Computed values

formula, case, functional, remark, result
SiFI3 adsorbed on Ni-terminated δ-Ni2Si(100) (axes b < a < c), -, rev-vdW-DF2, this method missed its lab check, "adsorbate binding energy (negative = attractive) -1.79 eV; formation energy (gas-phase reference states: HF, SiH4, HI, H2) -4.96 eV"
"SiMe3(OH) adsorbed on hydroxylated α-Al2O3(0001), with 15.3 bridging OH per nm²", "not dissociated, surface concentration 0.73E14 cm-2", HSE06-D3//r²SCAN+rVV10, not checked against measurements, "electronic adsorption energy ΔE_ads, exothermic negative -1.00 eV"
Ru(C6H6)(chd) adsorbed on Ru(0001) precovered with 3.8 CO per nm², "1.59 nm² cell, chd: 1,3-cyclohexadiene", optB88-vdW//rev-vdW-DF2, the same calculation in rev-vdW-DF2 missed its lab check on clean surfaces, "adsorbate binding energy (negative = attractive) -1.99 eV; E_ads − E_ads(clean surface), positive if weaker -0.34 eV"
Al(EtCp)I2 adsorbed on Al/Ir-terminated IrAl(110), -, rev-vdW-DF2, this method missed its lab check, "adsorbate binding energy (negative = attractive) -3.66 eV; formation energy referenced to solid Al and gas-phase CH4, HI and H2 1.28 eV"
SiI4 surface species on a NbSi2(10-12) slab with silicon termination, -, r²SCAN+rVV10//rev-vdW-DF2, "the same calculation in rev-vdW-DF2 missed its lab check; some starts fell apart, so it may be short-lived", "adsorbate binding energy (negative = attractive) -0.85 eV; formation energy E_f with respect to gaseous HI, SiH4 and H2 -3.61 eV"
"acetylacetone (enol) adsorbed on aminated monoclinic HfO2(001), with 3.8 bridging NH2 and 3.8 bridging OH per nm²", "coverage 0.95 per nm², intact", RPBE-D3//r²SCAN+rVV10, "not checked against measurements; the surface is metastable, as it has a lower form; at best metastable, as a reacted form is lower in r2SCAN+rVV10", "electronic adsorption energy ΔE_ads, exothermic negative -0.56 eV"
pyridine adsorbed on bare rutile SnO2(110), "coverage 0.78 per nm², intact", HSE06-D3//r²SCAN+rVV10, depends on the slab's thickness, "electronic adsorption energy ΔE_ads, exothermic negative -2.07 eV"
"acetylacetone (enol) adsorbed on bare Si(100), with buckled dimers (p(2×2))", "not dissociated, surface concentration 0.85E14 cm-2", RPA@PBEsol//r²SCAN+rVV10, "the same calculation in CCSD(T)-corrected RPA+rSE missed its lab check; at best metastable, as a reacted form is lower in r2SCAN+rVV10", "electronic adsorption energy ΔE_ads, exothermic negative -2.52 eV"
Pt(MeCp)Me3 adsorbed on bare InP(110), "not dissociated, surface concentration 0.68E14 cm-2", RPBE-D3//r²SCAN+rVV10, "the same calculation in r2SCAN+rVV10 missed its lab check; partly dissociated, with a bond stretched by over 18%", "electronic adsorption energy ΔE_ads, exothermic negative -1.12 eV"
HCl on Cl-precovered Mo(321) (9.0 Cl/nm²), 1.11 nm² of surface per periodic cell, RPBE//rev-vdW-DF2, the same calculation in rev-vdW-DF2 missed its lab check on clean surfaces, adsorbate binding energy (negative = attractive) 0.06 eV
Mo(N(CH3)2)4 adsorbed on Mo/Si-terminated tetragonal MoSi2(110), -, optB88-vdW//rev-vdW-DF2, the same calculation in rev-vdW-DF2 missed its lab check, "adsorbate binding energy (negative = attractive) -4.09 eV; formation energy referenced to solid Mo and gas-phase CH4, NH3 and H2 4.74 eV"
CH3CH2CHCH2 adsorbed on Rh(111), -, r²SCAN+rVV10//rev-vdW-DF2, the same calculation in rev-vdW-DF2 missed its lab check; the slab's lower magnetic state isn't used, adsorbate binding energy (negative = attractive) -1.69 eV; energy of formation from CH4(g) and H2(g) 2.20 eV